{"compound": "ferroelectric orthorhombic HfO2", "system": "Zr–O complex (Zr_Hf–O_i), charge -1, spin 1/2, about C1 symmetry, nucleus: Zr with 8 O at 2.05 to 2.32 Å, part of the defect, 4.3 Å from the atom with the most spin", "method": "r2SCAN on HSE06 geometries", "remark": "this charge is never the stable one; the electron may be partly the host's own; the isotropic part lacks core polarization; in a test radical the isotropic part was over 25% off the all-electron value", "⁹¹Zr anisotropic hyperfine coupling constant b (A∥ = a + 2b) [MHz]": -4.84}
{"compound": "amorphous SiO2 surface with 4.1 OH groups per nm²", "system": "band of the Hf-N stretch of N bonded to two C and Hf (mixed with the N-C stretch of CH3 bonded to N; one mode per cell) at the reacting site before the step (O)2Hf(NEtMe)2* + H2O → (O)2Hf(NEtMe)(OH)* + HNEtMe (earlier: Hf(NEtMe)4 binds at O-H and loses NEtMe as HNEtMe, then the grafted group loses NEtMe as HNEtMe to another O-H), lateral cell size 1.5 nm²", "method": "rev-vdW-DF2", "remark": "not checked against measurements; one small patch, and a learned potential made the glass", "out-of-plane IR intensity per cell [km/mol]": 11}